Simulation summary

[r²SCAN] BaAgAuIn (R3m): volume = 28 Å³ per atom
[r²SCAN] Ca2PdZn2 (C2/c): resistivity times mean free path along worst axis = 24.1 ×10⁻¹⁶ Ω m²
[r²SCAN+rVV10] NaSn2Cl5 (Pnnm): distance to the next valence band = 0.10 eV
[r²SCAN+U+rVV10] NiIBr4 (C2/c): calculated whole band gap of the insulating spin = 1.59 eV
[r²SCAN] Mg2RhO2(BO3) (Pbam): field gradient Vzz (Rh) = 3.22 ×10²¹ V/m², field gradient's asymmetry (Rh) = 0.26, field gradient Vzz (B) = 2.69 ×10²¹ V/m², field gradient's asymmetry (B) = 0.15, quadrupole coupling size (B) = 2.64 MHz, highest NQR line (B) = 1.32 MHz
[r²SCAN] HfMnZn11 (C2/m): states at Fermi level with spin-orbit coupling = 0.24 per eV per atom, cohesive energy with spin-orbit coupling = 2.06 eV/atom
[r²SCAN] YMg2Al2 (I4/mmm): nearest neighbours (Al–Al) = 2.47 Å, nearest neighbours (Mg–Al) = 2.81 Å, nearest neighbours (Y–Al) = 3.28 Å
[r²SCAN] Pt5Cu7 (C222): plasma frequency = 4.58 eV, rms Fermi velocity = 5.79 ×10⁵ m/s, resistivity times mean free path = 14.6 ×10⁻¹⁶ Ω m², lowest plasma frequency = 3.62 eV, highest plasma frequency = 5.91 eV, resistivity times mean free path along best axis = 9.22 ×10⁻¹⁶ Ω m²
[r²SCAN] Na2CuRhF8 (P-1): nearest neighbours (Cu–F) = 1.82 Å, nearest neighbours (Rh–F) = 1.89 Å, nearest neighbours (Na–F) = 2.21 Å
[r²SCAN] ZnGa3Al2 (P-1): elastic constant (C11) = 65.2 GPa, elastic constant (C12) = 72.5 GPa, elastic constant (C13) = 49.1 GPa, elastic constant (C22) = 109 GPa, elastic constant (C23) = 56.9 GPa, elastic constant (C33) = 70.5 GPa
[r²SCAN+rVV10] C12H24CuN10O8 (P-1): mean Bader basin volume (Cu) = 9.5 Å³, mean Bader basin volume (C) = 9.5 Å³, mean Bader basin volume (O) = 18.2 Å³, mean Bader basin volume (N) = 13.5 Å³, mean Bader basin volume (H) = 3.2 Å³
[r²SCAN+rVV10] Ba8PN3Br4 (R-3m): electron mass (in the ab plane) = 0.57 m_e, electron mass (along c) = 0.66 m_e